{"formula": "reactant complex of the gas-phase reaction HfCpCl3 + Si(NH2)(OSiH3)3 → Hf(NHSi(OSiH3)3)Cl3 + CpH", "case": "singlet; second reactant: a molecular model of an amino group on oxide; surface modeled: silicon oxynitride", "xc": "ωB97X-D3(BJ)", "H-C distance (bond that the reaction forms) [Å]": 3.11, "H-C Mayer bond order (bond that the reaction forms)": 0.00}
{"formula": "Co(CH2CHCH2)(CO)3 + HCOOH → Co(HCOO)(CO)3 + CH3CHCH2 protolysis transition state in the gas phase", "case": "along the triplet reaction path", "xc": "ωB97X-D3(BJ)", "H-C distance (forming bond) [Å]": 1.56, "H-C Mayer bond order (forming bond)": 0.41}
{"formula": "transition state of the gas-phase silylation Pt(MeCp)(CH3)3 + SiH2Cl2 → Pt(SiHCl2)(MeCp)(CH3)2 + CH4", "case": "step 2 of 2 on the singlet surface", "xc": "ωB97X-D3(BJ)", "H-C distance (bond that the reaction forms) [Å]": 1.85, "H-C Mayer bond order (bond that the reaction forms)": 0.21}
{"formula": "Co(CH2CHCH2)(CO)3 + N2H4 → Co(NH2NH)(CO)3 + CH3CHCH2 protolysis transition state in the gas phase", "case": "via the spin-singlet route", "xc": "ωB97X-D3(BJ)", "H-C distance (forming bond) [Å]": 1.34, "H-C Mayer bond order (forming bond)": 0.61}
{"formula": "the gas-phase addition OsO4 + HCHO → OsO2(HCOO)(OH)", "xc": "ωB97X-D3(BJ)", "H-C distance (broken bond, in the product) [Å]": 3.47, "H-C Mayer bond order (broken bond, in the product)": 0.00, "H-O distance (new bond in the product) [Å]": 0.97, "H-O Mayer bond order (new bond in the product)": 0.95, "C-O distance (new bond in the product) [Å]": 1.20, "C-O Mayer bond order (new bond in the product)": 1.94}
{"formula": "the reactant complex of the gas-phase reaction Hf(CH3)2Cp2 + HOSiH2OSiH2OH → Hf(OSiH2OSiH2OH)(CH3)2Cp + CpH", "case": "singlet; second reactant: a molecular model of a pair of neighbouring silanols; surface modeled: silica", "xc": "ωB97X-D3(BJ)", "H-C distance (bond that the reaction forms) [Å]": 3.71, "H-C Mayer bond order (bond that the reaction forms)": 0.00}
{"formula": "reactant complex of the gas-phase reaction HfCpCl3 + Si(NH2)4 → Hf(NHSi(NH2)3)Cl3 + CpH", "case": "singlet; second reactant: a molecular model of an amino group; surface modeled: silicon nitride", "xc": "ωB97X-D3(BJ)", "H-C distance (bond that the reaction forms) [Å]": 3.06, "H-C Mayer bond order (bond that the reaction forms)": 0.00}
{"formula": "gas-phase reaction Hf(N(CH3)2)3Cp + Si(OH)(NH2)3 → Hf(OSi(NH2)3)(N(CH3)2)3 + CpH", "case": "second reactant: a molecular model of a silanol on nitride; surface modeled: silicon nitride", "xc": "ωB97X-D3(BJ)", "H-C distance (new bond in the second product) [Å]": 1.11, "H-C Mayer bond order (new bond in the second product)": 0.92}
{"formula": "transition state of the gas-phase silylation Si(CH3)3(N(CH3)2) + SiH4 → CH3N(CH3)Si(CH3)2SiH3 + CH4", "case": "via the spin-singlet route", "xc": "ωB97X-D3(BJ)", "H-C distance (forming bond) [Å]": 1.30, "H-C Mayer bond order (forming bond)": 0.47}
{"formula": "transition state of the gas-phase reaction HfCp2Cl2 + cyclo[NHSiH2NHSiH2] → Hf(cyclo[NSiH2NHSiH2])CpCl2 + CpH", "case": "singlet path; second reactant: a molecular model of a silazane ring of two Si; surface modeled: silicon nitride", "xc": "ωB97X-D3(BJ)", "H-C distance (forming bond) [Å]": 1.32, "H-C Mayer bond order (forming bond)": 0.58}
{"formula": "the product complex of the gas-phase silylation WH2Cp2 + SiH4 → WH2(SiH3)Cp + CpH", "case": "singlet", "xc": "ωB97X-D3(BJ)", "H-C distance (bond that the reaction forms) [Å]": 1.10, "H-C Mayer bond order (bond that the reaction forms)": 0.94}
{"formula": "reactant complex of the gas-phase reaction Ru(EtCp)2 + Si(OH)(NH2)3 → Ru(OSi(NH2)3)(EtCp) + EtCpH", "case": "singlet; second reactant: a molecular model of a silanol on nitride; surface modeled: silicon nitride; EtCpH: 1-ethylcyclopentadiene", "xc": "ωB97X-D3(BJ)", "H-C distance (bond that the reaction forms) [Å]": 2.57, "H-C Mayer bond order (bond that the reaction forms)": 0.02}